Simulation summary

MnV$_2$Co$_6$Ge$_3$ in Immm was studied in GGA-PBEsol, where its energy relative to the composition-weighted average of MnCo$_2$Ge and VCo$_2$Ge in their Fm-3m forms equals -6.251 meV per atom, its VRH Poisson's ratio equals 0.324, its polycrystalline longitudinal sound velocity equals 6.237 km s⁻¹, its polycrystalline transverse sound velocity equals 3.186 km s⁻¹ and its θ$_D$ from elastic constants equals 470.9 K.